With MACE-MPA-0 (machine-learned potential), we obtain for AlCl3 (R-3c) a formation energy of -1.46 eV/atom. Experiment gives AlCl3 (CrCl3 type) a formation enthalpy of -707 kJ/mol, or -1.83 eV/atom.
Calculations on monoclinic Li3Co3TeO8 (C2/m) with PBE+U yield a formation energy of -1.72 eV/atom.
Calculations on monoclinic InB3N4 (C2/m) with rev-vdW-DF2 yield a formation energy of -0.64 eV/atom.
With GGA-PBEsol, we obtain for YSbO4 (I41/amd) a formation energy of -2.32 eV/atom.
With r²SCAN, we obtain for zinc-blende LiF (F-43m) a formation energy of -3.18 eV/atom. Experiment gives LiF (rock-salt, Fm-3m) a formation enthalpy of -146.3 kcal/mol.
With GGA-PBE, we obtain for hexagonal LaIr3GeSi (P6_3/mmc) a formation energy of -0.79 eV/atom.
With PBE+U, we obtain for EuTiGe3O9 (P-6c2) a formation energy of -2.60 eV/atom.
With GGA-PBEsol, we obtain for Pt3NiGe2Si2 (Pm) a formation energy of -0.58 eV/atom.
With r2SCAN+rVV10, we obtain for TaNbS2Te2 (P-6m2) (remark: doubtful: it includes the strain energy of another functional's geometry) a formation energy of -0.75 eV/atom.
With GGA-PBE, we obtain for orthorhombic Sn2WReS8 (Pmm2) (remark: doubtful: it includes the strain energy of another functional's geometry) a formation energy of -0.22 eV/atom.
With r²SCAN, we obtain for tetragonal LaIrPb3 (I4mm) (remark: doubtful: it includes the strain energy of another functional's geometry) a formation energy of -0.35 eV/atom.
Calculations on rhombohedral LaScAl2O6 (R32) with GGA-PBE yield a formation energy of -3.16 eV/atom.